Au5Cu2 (C2/c) was studied in hybrid DFT (HSE06), where its near-Fermi-level density of states (DOS, window half-width ≈ 0.4 eV) equals 0.252 states/eV per atom.
A neutral Ca vacancy in Ca2PbI6 (P-31m) (27-atom cell) was studied in HSE03, where its computed largest energy gap near the Fermi level equals 4.016 eV and its largest local magnetic moment (spin contribution) equals 0.000 μ_B.
Within BEEF-vdW, SrMgAu2Ga2 (C2/m) is found to have a near-Fermi-level density of states (DOS, window half-width ≈ 0.4 eV) of 0.358 states/eV per atom.
MgHgPb2P4 (I-4) was studied in DFT (r2SCAN), where its heat of formation equals 0.0 eV atom⁻¹.